Simulation summary

Within r2SCAN+rVV10, zirconium tantalum telluride (ZrTa2Te6) [#12] is found to have a single-crystal elastic constant C46 of 11.6 GPa.
C2H10Br2N4OS2 [#13] was studied in r2SCAN+rVV10, where its single-crystal elastic constant C44 equals 10.8 GPa, its single-crystal elastic constant C55 equals 5.8 GPa, its single-crystal elastic constant C66 equals 2.4 GPa, its single-crystal elastic constant C15 equals 0.3 GPa, its single-crystal elastic constant C25 equals 0.9 GPa and its single-crystal elastic constant C35 equals 2.0 GPa.